Simulation summary

Compound & Space group & Case & Theory & Remark & Result & measured \\
\hline
tetragonal BeGeSb$_2$ & I$\bar{4}$2d & Ag interstitial & the study of a defect (r2SCAN+rVV10, against HSE06's band edges) & - & formation energy of the defect with the Fermi level at mid-gap, under growth conditions that favour it 1.62 eV; ΔE$_f$ of the interstitial (E$_F$ at mid-gap, μ of the pure element) 1.62 eV & - \\
orthorhombic YRhGa & Pnma & - & DFT (r2SCAN) & - & G-modulus 29 GPa; Young's modulus E 81 GPa & - \\
orthorhombic Sr$_3$P$_4$ & Fdd2 & - & the study of doping limits (r2SCAN+rVV10, against HSE06's band edges) & - & depth of the n-type pinning level below the bottom of the conduction band -0.45 eV; p-type pinning level E$_{pin}$ − E$_{VBM}$ -0.31 eV; max(n-type doping limit below CBM, p-type doping limit above VBM) -0.31 eV & - \\
monoclinic NdCuS$_2$ & P2$_1$/c & - & r2SCAN+rVV10 & 4f moments left out & magnetization M 0.00 μB/atom & - \\
Zr3In2N & P4132 & - & DFT (r2SCAN) & - & ΔH$_f$ -0.86 eV per atom & - \\
hexagonal V$_4$Ge$_2$C & P$\bar{6}$2m & - & DFT (r2SCAN) & - & theoretical density 6.69 g/cm^3; energy relative to competing phases 112 meV per atom; cohesive energy per atom 5.27 eV per atom; density of states at the Fermi level 0.45 per eV per atom & - \\
tetragonal Zn$_2$SiSe$_4$ & I$\bar{4}$ & - & r2SCAN+rVV10 & - & ΔH$_f$ -0.68 eV per atom & - \\
MgCrO4 & C2/m & - & NEVPT2 & - & Ni(II) ³T2 crystal-field band energy 1.071 eV; position of the ³A_2(³F) → ³T_1(³F) band of Ni²⁺ 1.81 eV; E(³T_1(P)) of Ni²⁺ 3.42 eV & - \\
hexagonal RhIr$_3$ & P$\bar{6}$m2 & - & DFT (r2SCAN) & - & theoretical electronic band gap 0.00 eV & - \\
tetragonal TlGaTe$_2$ & I4/mcm & (110) face & DFT (r2SCAN) & - & surface formation energy 0.16 J m-2 & - \\
cubic Ti$_2$TcOs & Fm$\bar{3}$m & - & DFT (r2SCAN) & - & theoretical density 10.86 g/cm^3; energy relative to competing phases -14 meV per atom; cohesive energy per atom 6.64 eV per atom; density of states at the Fermi level 0.77 per eV per atom & - \\
rhombohedral CdInPSe & R3m & - & hybrid DFT (HSE06) & - & theoretical direct band gap 1.36 eV; bandgap calculated with spin–orbit coupling (SOC) 1.29 eV & - \\
Zr3BiN & Cmcm & (131) surface & DFT (r2SCAN) & - & WF 3.66 eV & - \\
tetragonal BaHfN$_2$ & P4/nmm & - & a fit to the RPA's screening (on r2SCAN's bands) & - & screening parameter 1.36 Å⁻¹ & - \\
monoclinic Ca$_2$PuRu$_2$ & C2/c & - & DFT (r2SCAN) & - & maximum local magnetic moment 3.87 μ_B; magnetization 0.39 T; absolute DOS spin polarization at E$_F$ 9 %; lowest energy among non-FM spin configurations, referenced to FM 7 meV per magnetic atom & - \\
orthorhombic SnS & Pnma & - & optB86b-vdW & - & theoretical density 5.13 g/cm^3; energy relative to competing phases -121 meV per atom & density = 5.197 g/cm³ (herzenbergite, GeS type, 298 K, X-ray diffraction) \\